Calculated properties

Calculations on Na2LiSbO4 (space group P-6m2) with PBE yield a heat of formation of -1.3 eV atom⁻¹.
Calculations on TeSe (space group P1) (33% unlike-species pairs, P1 ordering) with r2SCAN+D3(BJ) (remark: doubtful: it includes the strain energy of another functional's geometry) yield a heat of formation of 0.0 eV atom⁻¹.
Calculations on Hf2TiMoSi4 (space group Pmmm) (at 12 GPa) with PW91 yield a near-Fermi-level density of states (DOS, window half-width ≈ 0.2 eV) of 0.589 states/eV per atom.
With PBE, we obtain for Li2BiNbO6 (space group R-3) (at the lattice parameters of Li2TaNbO6) a theoretical Eg (direct) of 1.827 eV.
Calculations on MnPt3 (space group Pm-3m) (at the lattice parameters of MnCo3) with r2SCAN yield an average distance from each atom to its closest neighbor of 2.420 angstrom and an average nearest-neighbor distance at the 12-coordinate Pt site of 2.420 angstrom.
With Tersoff (force field), we obtain for GeSi11 (space group Pmm2) (ε_[010] = +2%, uniaxial) (remark: without LO-TO splitting) a highest phonon wavenumber at q = 0 (without LO–TO splitting) of 528 cm⁻¹.
Calculations on Ga3AlSb2As2 (space group Cm) with PBE yield a lowest zone-center optical phonon frequency (negative if imaginary) of 49.40 cm⁻¹.
Calculations on HfZr3O8 (space group I-42m) (ε_biax = +1.5% in the (110) plane, all other strains zero) with r2SCAN yield a theoretical Eg (direct) of 4.770 eV.
Calculations on MgCd5Se6 (space group P3m1) with PBEsol yield a lowest zone-center optical phonon frequency (negative if imaginary) of 21.39 cm⁻¹.
Calculations on a 2D sheet of ScSbSeTe2 (+2.4% equibiaxial in-plane strain) with revPBE yield a theoretical VBM–CBM gap of 0.8 eV.
With PET-OMat-S (machine-learned potential), we obtain for InAlNSb (space group P3m1) an atomic volume of 22 Å³/atom.
Calculations on a 2D sheet of CuSn5O6 with PBE+D3(BJ)+U yield a near-Fermi-level density of states (DOS, window half-width ≈ 0.2 eV) of 0.127 states/eV per atom.